Computed values

crystal; symmetry; system; functional; remark; result
the reaction Ru(PF3)* → Ru* + PF3* on Al-terminated RuAl(100); -; -; harmonic transition-state theory on rev-vdW-DF2; this method missed its lab check on barriers; "log10 of the forward rate constant in s⁻¹ at 200 °C -2.8; log10 of the forward rate constant in s⁻¹ at 300 °C 0.0; log10 of the forward rate constant in s⁻¹ at 400 °C 2.1"
c-Si; -; substitutional S atom next to a C interstitial defect, charge +1, spin 1/2, about Cs symmetry, nucleus: Si with 4 Si at 2.34 to 2.36 Å, 3.37 Å from the atom with the most spin, mean of 2 alike; DD-PBE0 on HSE06 geometries; -; N↑ − N↓ in the atom's Voronoi cell 0.032 electrons
Te-doped antipolar orthorhombic Pbca HfO2 with 6.25% of the cation sites occupied by Te; -; stress-free, Hf30Te2O64 SQS supercell, one configuration; r2SCAN+rVV10; -; "effective coordination number around Te 4.9; average bond length of Te 2.095 angstrom; effective coordination number around Hf 6.9; average bond length of Hf 2.137 angstrom; effective coordination number around O 3.4; average bond length of O 2.133 angstrom"
aqueous conversion of [Fe(C2H3O2)(H2O)5]⁺ (octahedral, quintet, ligand bound by 1 carboxyl O) to [Fe(C2H3O2)(H2O)4]⁺ (octahedral, quintet, ligand bound by 2 carboxyl O); -; "balanced by liquid water; ligand, in any protonation state: acetate"; LC-ωPBE-D3(BJ)/SMD//B3LYP-D4 with no outer waters; not checked against measurements; standard Gibbs free energy change at 25 °C -4.0 kJ mol⁻¹
reactant complex of the gas-phase ligand exchange Ni(CH2CHCH2)Cp + AlCl3 → NiCpCl + Al(CH2CHCH2)Cl2; -; in the singlet electronic state; PW6B95-D3(BJ)//ωB97X-D3(BJ); "not checked against measurements; spin-contaminated"; ΔH(298 K) relative to separated reactants -72.5 kJ mol⁻¹
the gas-phase ligand exchange Si(CH3)4 + SiH2Cl2 → SiCl(CH3)3 + SiH2ClCH3; -; -; ωB97X-D3(BJ); -; "reaction entropy ΔS_r (298 K, 1 bar) 18.3 J/(mol K); zero-point energy correction to the reaction enthalpy 0.1 kJ mol⁻¹"
the gas-phase dissociative ionization e⁻ + InFCl → InF⁺ + Cl + 2 e⁻; -; -; r2SCAN-D4//ωB97X-D3(BJ); not checked against measurements; thermochemical threshold at 0 K 11.81 eV
surface reaction CH3CO_ads → CH3C_ads + O_ads on CoAl(110), Al/Co termination; -; -; rev-vdW-DF2; not checked against measurements; reaction energy with each species adsorbed separately -0.76 eV
isolated slab of 4 cation layers cleaved from bulk brookite TiO2 parallel to (210); -; indices in the a, b, c = 9.2, 5.4, 5.1 Å setting, adsorbate-free; PBEsol on r2SCAN+rVV10 geometries; not checked against measurements; "γ_surf (mean of both faces) 0.8 J/m2; magnitude of the vacuum-level offset between the two faces 0.00 eV"
polar o-phase of HfO2 (Pca2₁); -; (111) film, +3% epitaxial strain; r2SCAN+rVV10; not checked against measurements; "mean static relative permittivity at constant strain 25.2; static relative permittivity ε_r along the film normal at constant strain 22.7; ε_∞ (mean) 4.71; static relative permittivity ε_r along the long axis a at constant strain 20.4; static relative permittivity ε_r along the b axis at constant strain 27.7; static relative permittivity ε_r along the polar c-axis at constant strain 27.6"
cyclo[C(CH2CH3)CH2CH2CH2CH2CH2] adsorbed on Ru(10-15); -; -; optB88-vdW//rev-vdW-DF2; the same calculation in rev-vdW-DF2 missed its lab check; energy of formation from CH4(g) and H2(g) 4.26 eV
gas-phase dissociative electron attachment e⁻ + Hf(NMe2)(OMe) → Hf(NMe2) + OCH3⁻; -; -; r2SCAN-D4//ωB97X-D3(BJ); not checked against measurements; thermochemical threshold at 0 K 3.47 eV
wurtzite GaN; P63mc; F on N's site next to a vacancy of Ga, charge 0, spin 1/2, about C1 symmetry, nucleus: Ga with 4 N at 1.93 to 1.95 Å, 1.93 Å from the atom with the most spin; r2SCAN on HSE06 geometries; "the isotropic part lacks core polarization; in a test radical the isotropic part was over 25% off the all-electron value"; "⁶⁹Ga isotropic hyperfine coupling -99.1 MHz; Ga-69 dipolar hyperfine constant A_dip (A∥ = A_iso + 2A_dip) 3.47 MHz"
monoclinic Al7BN8; Cm; Sn-for-Al substitution, chemically ordered alloy, 4b site, 4 N neighbors, mean bond length 1.90 Å; DD-RSH-CAM; "a charge may not be stable; this method missed its lab check"; "(1+/0) level relative to the valence band maximum 4.40 eV; (1+/0) level's depth below the conduction band minimum 1.52 eV; (0/1-) level relative to the valence band maximum 4.48 eV; (0/1-) level's depth below the conduction band minimum 1.44 eV"
hydrogen-passivated Si0.5Ge0.5(100)-2×1 surface (one H on each dimer atom); -; O atom (bonded to 2 Si of the surface) of reacted N2O (split into N2 (with no bond to the surface) and O (on Si)), coverage = 0.82/nm2; HSE06 ΔSCF on r2SCAN+rVV10 geometries; "not checked against measurements; one random arrangement of the alloy; other products may be lower"; O 1s core-level shift with respect to N-bound O in gaseous N2O -5.94 eV
an O vacancy near the interface of amorphous Al2O3 on bixbyite In2O3(001); -; 5.2 Å into the amorphous Al2O3 from interface 1, at a site bonded to 3 Al; TASK; "one site in one model; one charge is only metastable; the defect moves or rebonds away from this site; not converged with the cell's size; the same calculation in HSE06 missed its lab check"; charge-transition level (+1/0) above the valence band edge of bixbyite In2O3 3.69 eV
H2* + Br* → HBr* + H* on an Si-terminated TaSi2(10-12) slab; -; -; harmonic transition-state theory on rev-vdW-DF2; "this method missed its lab check on barriers; a lower path, on which other bonds change too, may exist"; "log10 of the forward rate coefficient in s⁻¹ per surface site at 200 °C, for unit coverages of the reactants -3.3; log10 of the forward rate coefficient in s⁻¹ per surface site at 300 °C, for unit coverages of the reactants -1.1; log10 of the forward rate coefficient in s⁻¹ per surface site at 400 °C, for unit coverages of the reactants 0.5; log10 of the reverse rate constant in s⁻¹ at 300 °C, per site at unit coverages 9.2"
gaseous W(C6H6); -; name: (benzene)tungsten; binary-encounter-Bethe (BEB) theory on Hartree-Fock orbitals with an ωB97M-V threshold; "not checked against measurements; Hartree-Fock's electronic state may differ from DFT's; a ground state's spin is unsure"; "total ionization cross section at an incident electron energy of 8 eV 1.27 Å²; total ionization cross section at an incident electron energy of 10 eV 2.80 Å²; total ionization cross section at an incident electron energy of 12 eV 4.34 Å²; total ionization cross section at an incident electron energy of 15 eV 6.68 Å²; total ionization cross section at an incident electron energy of 20 eV 10.4 Å²; total ionization cross section at an incident electron energy of 30 eV 15.5 Å²"
orthorhombic Ru2Lu3Ge3; Cmcm; r²SCAN geometry, a < b < c setting; DFT-PBEsol; -; "resistivity–mean free path product for transport along a, constant-λ approximation 21.0 ×10⁻¹⁶ Ω m²; ρ₀λ product along b (constant mean free path approximation) 39.8 ×10⁻¹⁶ Ω m²; (ρ₀λ)_c, constant mean free path 48.7 ×10⁻¹⁶ Ω m²; ρλ (constant λ, from direction-averaged σ) 32.2 ×10⁻¹⁶ Ω m²"
C; Fd-3m; F on C's site, net spin 2 μB at charge -1 and 1 μB at charge -2; HISS; this method missed its lab check; "(1-/2-) level relative to the valence band maximum 5.60 eV; (1-/2-) level's depth below the conduction band minimum 0.42 eV"
the gas-phase addition MoO2I2 + N2H4 → MoO(NH2NH)(OH)I2; -; -; r2SCAN-D4//ωB97X-D3(BJ); not checked against measurements; heat of reaction ΔH at 298 K -49.7 kJ mol⁻¹
(101)-oriented α-cristobalite SiO2 with 4.9 × 10¹⁴ single ≡Si-OH groups per cm²; -; ordered monolayer of the aminosilane C16H37NSi (O-H* + R-SiMe2(NMe2) → O-SiMe2R* + HNMe2, R = dodecyl), 2.45 molecules/nm², 2 per cell; r2SCAN+rVV10 on rev-vdW-DF2 geometries; not checked against measurements; SAM formation energy per molecule vs the unfunctionalized surface and gas-phase precursor (negative if exothermic) -1.59 eV
N occupying the oxygen site in amorphous 1:2:1 In-Ga-Zn oxide; -; O site originally coordinated by three Zn (1.93, 1.94, 2.01 Å) and one Ga (2.02 Å), E_F at the CBM, referenced to ½N2 and ½O2; DFT-HSE06; "a learned potential made the glass; not checked against measurements, and a related check on crystals missed; one site in one model"; "E_form, charge state +1 5.93 eV; E_form, charge state -1 4.15 eV"
amorphous AlOF; -; reaction Al(C2H5)2* + F* + Zn(C2H5)2(g) → Al(C2H5)3* + ZnF(C2H5)(g) at a top Al atom (originally bonded to 4 F and 2 O), in a rebuilt form of the surface, 1.39 nm² cell; rev-vdW-DF2//r2SCAN+rVV10; "not checked against measurements; a state may be metastable; one site of one small amorphous model"; ΔE_rxn for the ligand-uptake step 2.68 eV
gas-phase SiH2Cl2 activation by Ru(C6H6) through oxidative addition to yield RuH(SiHCl2)(C6H6); -; -; PBE0-D3(BJ)//ωB97X-D3(BJ) (ωB97X-V for some structures); the same calculation in ωB97M-V missed its lab check on transition metals' reaction enthalpies; heat of reaction ΔH at 298 K -247.2 kJ mol⁻¹
cubic GaAs; -; As-on-Ga antisite defect next to a vacant Ga site, lowest formation energy configuration for each q; DD-r2SCAN; -; "(1-/2-) level relative to the valence band maximum 1.17 eV; d(E_T − E_V)/dp, -1/-2 level 29 meV/GPa; pressure coefficient of the (-1/-2) transition level relative to the conduction band, as depth below the CBM 85 meV/GPa"
amorphous indium zinc oxide with an atomic In:Zn ratio of 1:1; -; "O atom (of a hydroxyl; neighbours Zn at 2.04 Å (which has 4 O), Zn at 2.12 Å (4 O), Zn at 2.21 Å (5 O); H at 0.972 Å; 0.97 Å from the defect) at interstitial H (charge -1; as a hydroxyl; nearest metals Zn at 2.4 Å, Zn at 2.6 Å, Zn at 2.7 Å, Zn at 2.7 Å and Zn at 2.9 Å)"; LAK on r2SCAN geometries; "such values missed their lab check; a learned potential made the glass; it may ionize in a larger cell; metals trap two of the electrons, and in HSE06 such forms are almost never as stable as charge +1; includes a lasting rearrangement of the glass"; "¹⁷O QCC (C_Q) -6.17 MHz; EFG tensor asymmetry 0.71"
hexafluorobutadiene adsorbed on hydroxylated rutile SnO2(110), with 4.7 terminal OH and 4.7 bridging OH per nm²; -; coverage 0.78 per nm², intact; rev-vdW-DF2//r2SCAN+rVV10; "not checked against measurements; electrons probably enter the slab's conduction band, so it's sensitive to the cell and method; a lower structure may have been missed; depends on the slab's thickness; a bond of the surface opens"; adsorption energy E_ads (negative = exothermic) -1.11 eV
H2SO4-assisted hydrolysis of the Si–O bond in the SiO2 cluster model SiF3-OSi(OH)3 in aqueous solution; -; 3 additional explicit water molecules, 1 M preassociated etchant, associative pathway; ωB97M-V/SMD//B3LYP-D4; "this method missed its lab check; the change with temperature is unreliable"; "effective activation Gibbs energy at 80 °C (maximum rise above the lowest preceding minimum, reactants included) 57.8 kJ mol⁻¹; log10 of the Eyring rate constant per bond (s⁻¹) at 80 °C and 1 M preassociated etchant 4.3; effective activation Gibbs energy at 160 °C (maximum rise above the lowest preceding minimum, reactants included) 74.4 kJ mol⁻¹; log10 of the Eyring rate constant per bond (s⁻¹) at 160 °C and 1 M preassociated etchant 4.0"
single cobalt atom on the (100) face of iridium; -; -; r2SCAN+rVV10; -; energy change for site exchange with a surface atom 0.818 eV
slab of Pca2_1 Hf0.5Zr0.5O2(111) in contact on both sides with the N face of short-circuited VN(111) electrodes; -; 6 cation layers, ordered alloy, rock-salt VN strained to match the film, abrupt interfaces, single domain, polarization referenced to cubic fluorite; r2SCAN+rVV10; "this method missed its lab check; the electrode is strained by up to 6.9%; an electrode reconstructed; includes any change in the interface's bonding"; "ferroelectric modulation of the electron barrier height (polarisation away from minus towards the electrode) 0.15 eV; change in electron Schottky barrier height on polarization reversal, scaled to a thick film (P away from minus toward the electrode) 0.17 eV; λ_eff of the electrode/film interface 0.023 angstrom"
amorphous Al2O3 with 7.2×10¹⁴ OH/cm²; -; reaction HfCp2Cl2 → Hf(C5H5)2Cl* + Cl* (HfCp2Cl2 = dichlorobis(cyclopentadienyl)hafnium), supercell area 1.11 nm², p_gas = 10 Pa; transition-state theory on r2SCAN+rVV10; "this method missed its lab check on sticking probabilities; one patch of a glass that a learned potential made; the slab has a lower form"; "log10 of the prefactor of the reaction from the adsorbed state in s⁻¹ at 250 °C 12.4; log10 of the rate constant from the adsorbed state in s⁻¹ at 250 °C 10.8"